compound, symmetry, case, functional, remark, result
amorphous InGaZnO_x (In/Ga/Zn molar ratio 1/3/2), -, "O atom (of a hydroxyl; neighbours Zn at 2.03 Å (which has 5 O), In at 2.11 Å (6 O), Zn at 2.23 Å (6 O); H at 0.967 Å; 0.97 Å from the defect) at interstitial H (charge +1; as a hydroxyl; nearest metals Zn at 2.4 Å, In at 2.4 Å, Zn at 2.5 Å, Zn at 2.7 Å and Zn at 2.7 Å)", LAK on r²SCAN geometries, such values missed their lab check; a learned potential made the glass, C_Q(¹⁷O) -6.99 MHz; η (EFG) 0.63
an isolated pair of neutral Fe and Ta atoms, -, lowest electronic state found, scalar-relativistic r²SCAN, -, energy of the highest occupied orbital at an internuclear distance of 1.3 Å -3.44 eV; energy of the highest occupied orbital at an internuclear distance of 1.4 Å -3.48 eV; energy of the highest occupied orbital at an internuclear distance of 1.5 Å -3.54 eV; energy of the highest occupied orbital at an internuclear distance of 1.6 Å -3.60 eV; energy of the highest occupied orbital at an internuclear distance of 1.8 Å -3.75 eV
H-passivated Si(111) surface with one H per top-layer Si, -, "ordered monolayer of the alkene C6H12 (Si-H* + R-CH=CH2 → Si-CH2CH2R*, R = butyl), molecular coverage 3.13 nm⁻², 2 per periodic cell", optB88-vdW on rev-vdW-DF2 geometries, this kind of calculation missed its lab check; such changes were mostly too negative, "work function shift relative to the uncoated surface, from the vacuum potential step in the absence of band bending -0.61 eV"
IGZO, P2/m, "Li dopant on a Zn site, Ga and Zn ordered in rows, charge +1, spin 1, about C1 symmetry, nucleus: O with 1 Li at 1.95 Å and 3 In at 2.14 to 2.16 Å, 2.83 Å from the atom with the most spin", hybrid DFT (HSE06), -, l = 1 component of the spin population in the atom's PAW sphere 0.067 electrons
inward diffusion of N at the ferromagnetic Co(0001) surface, -, "2.1 × 10¹⁴ N atoms/cm², from the preferred adsorption site to the preferred site up to 2.15 Å below the surface", BEEF-vdW on rescaled rev-vdW-DF2 geometries, -, overall barrier height excluding zero-point energy 1.54 eV
2H-tungsten diselenide, -, Pt dopant on a W site, DD-RSH-CAM, "spin-orbit coupling matters here, and is left out; not converged with the cell's size; less sure for a partly filled d or f shell", (+1/0) thermodynamic transition level above the valence band edge 0.26 eV; (+1/0) thermodynamic transition level below the conduction band edge 1.24 eV
CH₂C(O)CHO(ads) → CH₂C(O)CO(ads) + H(ads) on the Cu(111) surface, -, -, harmonic transition-state theory on optB88-vdW//rev-vdW-DF2, the same calculation in rev-vdW-DF2 missed its lab check on barriers, log₁₀ of the forward rate constant k_f (s⁻¹) at 200 °C 3.7; log₁₀ of the forward rate constant k_f (s⁻¹) at 300 °C 5.3; log₁₀ of the forward rate constant k_f (s⁻¹) at 400 °C 6.5; log10 of the reverse reaction rate per site in s⁻¹ at unit coverages and 300 °C 9.5
single Zn atom on freestanding 1T-PtSe₂ monolayer with two Se vacancies at nearest sites on opposite faces, -, -, HSE06+rVV10 on r²SCAN+rVV10 geometries, not checked against measurements; leaving the opening costs more, penetration barrier through the sheet from the landing site 0.68 eV